First-principles data

* Ca5 Mg1 S6 (C2/m): WC computed band gap 2.39 eV
* Br2 O1 Sr2 (Ibam): r²SCAN+D3(BJ) average electron effective mass 0.35 m₀